- monoclinic hafnia [P2<sub>1</sub>/c, monoclinic], H<sub>i</sub>-In<sub>Hf</sub> pair, net spin moment: 1 μB for charge -1, 0 μB for charge -2, metastable defect configuration for charge -2: DFT-HSE06 (remark: one charge is never the lowest (negative U); the pair isn't bound at some charges; one charge would lose its carrier to a band) ΔQ in the one-dimensional configuration coordinate diagram (-1/-2) 2.21 amu^½ Å, largest single-atom relaxation between charge states -1 and -2 0.13 Å
- rutile (titania), Cu<sub>Ti</sub>, overall spin moment 1 μB when the defect charge is -2, 0 μB when it is -3: DD-r2SCAN (remark: depends on the cell's size) ΔQ in the one-dimensional configuration coordinate diagram (-2/-3) 2.08 amu^½ Å, largest single-atom relaxation between charge states -2 and -3 0.17 Å
- wurtzite GaN [P63mc], Fe on Ga's site next to a vacancy of N, net spin 5 μB at charge +1 and 4 μB at charge 0: DFT-r2SCAN ΔQ in the one-dimensional configuration coordinate diagram (+1/0) 2.20 amu^½ Å, largest single-atom relaxation between charge states +1 and 0 0.21 Å
- diamond cubic silicon [Fd-3m, cubic], Se<sub>Si</sub>-N<sub>Si</sub> pair, overall spin moment 0 μB when the defect charge is +1, 1 μB when it is 0: HISS (remark: depends on the cell's size) ΔQ in the one-dimensional configuration coordinate diagram (+1/0) 0.48 amu^½ Å, largest single-atom relaxation between charge states +1 and 0 0.03 Å